DFT results

Sb3AsS3 [R-3m, no. 166]
functional: rev-vdW-DF2
electronic density of states near the Fermi level (within about 0.4 eV): 0.118 states/eV per atom

SnNa2MgS4 [P-42m, no. 111], at the lattice parameters of MgAg2SnS4
functional: SOGGA
electron band mass: 0.29 m_0

SnSiO4 [P4122]
functional: MACE-MPA-0 (machine-learned potential)
atomic volume: 23 A^3/atom

FeCu3Se2S2 [Cmm2, no. 35]
functional: optB88-vdW
total magnetic moment per atom: 0.4 μB per atom

Nb2CSe2 [R-3m], -2% biaxial strain in the (0001) plane
functional: OFR2
remark: doubtful: the average over energy may be far from the value at the Fermi level itself, and can even change the other way
electronic density of states near the Fermi level (within about 0.2 eV): 0.212 states/eV per atom

Ni6Nb7 [R-3m, no. 166], at 5 gigapascals
functional: r2SCAN
relative volume change: -2.236 %

WO3 [P-421m], -2.4% uniaxial strain along [001]
functional: LAK
remark: doubtful: the cell's symmetry or starting geometry may have kept it from a lower structure
electron band mass: 0.47 m_0
observed: unstrained WO3 (P21/c): electron mass 0.9 m_e (298 K, approximate value)

Ni2RuAlC [P4/mmm, no. 123]
functional: HSE06
lowest q = 0 optical phonon frequency ν_opt (minus sign if imaginary): 125.1 cm^-1

InTi3 [P4/mmm, no. 123]
functional: HISS
computed VBM–CBM gap: 0.0 eV

Cu6CoPt [P4/mmm, no. 123], biaxial ε_∥ = +1.6%, (001) plane
functional: PBEsol
lattice constant a: 3.693 Å
c-axis lattice parameter: 6.944 Å
D_calc: 11.14 g/cm^3
⟨d_NN⟩: 2.509 Å
d_min(Cu–first shell): 2.483 Å
d_max from Cu to its first coordination shell: 2.611 Å

Ru2PuSi2 [Fmmm, no. 69]
functional: PBEsol
remark: not the ground state
lattice constant a: 5.786 Å
length of lattice vector b: 5.808 Å
c-axis lattice parameter: 9.641 Å
D_calc: 10.30 g/cm^3
⟨d_NN⟩: 2.520 Å
d_min(Pu–first shell): 3.145 Å

ZrC12 [Fm-3m]
functional: HSE06
atomic volume: 7 A^3/atom

Nb2CaSrO6 [P4/mmm, no. 123]
functional: TPSS
electronic density of states near the Fermi level (within about 0.2 eV): 0.249 states/eV per atom

Bi2RuZr3Hf3 [P-62m, no. 189]
functional: AM05
atomic volume: 22 A^3/atom

AuMo4GeC2 [P-6m2, no. 187]
functional: PBEsol
ΔH_f: -0.1 eV/atom

Hf3RuRh2 [P4/mmm]
functional: optB86b-vdW
atomic volume: 17 A^3/atom